First-principles data

When a Σ5(310) grain boundary in W with B in hole 1 is calculated with r²SCAN (our DFT code, on a learned potential's structure), the specific grain boundary resistance is 2.241 fΩ m².
We ran the mean of r²SCAN and BEEF-vdW on O2 on Re(0001), with oxygen at 3/8 ML, away from the pair and found that its Ea for O2 dissociation is 0.00 eV, its O2 dissociative chemisorption energy is -6.32 eV and its work function before O2 adsorption is 5.53 eV.
When P for Si in plane 2 (site 2, with 2 Ti and 3 Si as neighbours) at a contact of amorphous Ti0.50Si0.50 on Si, sample 14 is calculated with r²SCAN, the volume expansion caused by the dopant is 2.27 Å³, the residual energy E_res after removing the dopant is 0.00065 eV and the absolute residual volume change after dopant removal is 0.26 Å³.
We ran PET-MAD (a learned potential) on O on Re/Ir/Re(0001) (ε = -2%) and found that its ΔE_ads(O, θ = 1/4 ML) is -4.22 eV, its energy of adsorption of additional oxygen from 1/4 up to 1/2 monolayer coverage is -4.22 eV, its adsorption energy of oxygen on increasing the coverage from 1/2 to 1 ML is -3.81 eV and its frequency of the oxygen vibration normal to the surface at 1/4 ML coverage is 527 1/cm.
When O/Ru(1 ML)/Pt(111) (1 L O2 dosed at 600 K) is calculated with the mean of r²SCAN and BEEF-vdW, the adsorption energy of the last O atoms added is -3.15 eV and the integral adsorption energy per O atom is -3.08 eV.
We ran r²SCAN (VASP) on oxygen adsorbed on Th(111) and found that its ΔE_ads(O, θ = 1/4 ML) is -5.62 eV, its energy of adsorption of additional oxygen from 1/4 up to 1/2 monolayer coverage is -5.63 eV, its adsorption energy of oxygen on increasing the coverage from 1/2 to 1 ML is -5.54 eV and its frequency of the oxygen vibration normal to the surface at 1/4 ML coverage is 346 1/cm.
When the insertion of BCl into H3Ge-Cl is calculated with CCSD(T) at the basis limit, the BE of the complex is 7.76 kJ/mol, the insertion TS energy relative to isolated reactants is 39.59 kJ/mol and the ΔrE is -262.08 kJ/mol.
We ran r²SCAN (VASP, relaxed) on P for Ge in plane 2 (site 2, with 4 Ge as neighbours) at a contact of amorphous Ti0.50Ge0.50 on Ge, sample 1 and found that its segregation energy relative to the bulk is -0.398 eV, its change in n-type Schottky barrier height is -0.291 eV and its volume expansion caused by the dopant is -3.39 Å³.
We ran a tunnelling model on HSE06 + SOC on the selenium atom replacing silicon at film site 6, with 7 titanium and 2 silicon neighbours, in wide sample 3 of an amorphous Ti0.50Si0.50 contact to silicon and found that its log₁₀(ρc in Ω·cm²) is -9.22.
We ran ωB97M-V (Psi4, def2-TZVPD) on the oxidative addition of the H3Si–I bond to SnHF and found that its BE of the complex is 42.48 kJ/mol and its ΔrE is -77.32 kJ/mol.
When the Si/amorphous Ti0.50Si0.50 interface (sample 26) with As in place of Si at site 2 of layer 2 (neighboring atoms: 1 Ti and 4 Si) is calculated with r²SCAN (VASP, relaxed), the segregation energy relative to the bulk is -0.397 eV, the change in n-type Schottky barrier height is -0.0519 eV and the volume expansion caused by the dopant is 4.13 Å³.
When a Σ7(123) grain boundary in W with O for its tight atom is calculated with PET-MAD (a learned potential), the segregation energy per point defect is -3.76 eV and the GB expansion eGB is 0.645 angstrom.
When As for Si in plane 1 (site 1, with 3 Ti, 2 Ge and 1 Si as neighbours) at a contact of amorphous Ti0.62(Si,Ge)0.38 on Si0.5Ge0.5, sample 3 is calculated with HSE06 + SOC, the segregation energy relative to the bulk is -1.43 eV and the change in n-type Schottky barrier height is -0.118 eV.
When a Σ9(221) Cu grain boundary with O segregated to interstitial position 1 in a supercell of 3 GB unit cells is calculated with r²SCAN, the segregation energy per point defect is -0.92 eV, the GB expansion eGB is 0.374 angstrom and the specific grain boundary resistance is 0.4166 fΩ m².
We ran PET-MAD (a learned potential, unrelaxed) on Al for Si in plane 5 (site 4, with 4 Si as neighbours) at a contact of amorphous Ti0.50Si0.50 on Si, sample 14 and found that its segregation energy relative to the bulk is -0.217 eV.
When a Σ27(115) Cu GB with S_i in cavity 1 is calculated with LDA (CP2K, on a learned potential's structure, transmission mesh ang: 130), the specific grain boundary resistance is 0.6078 fΩ m².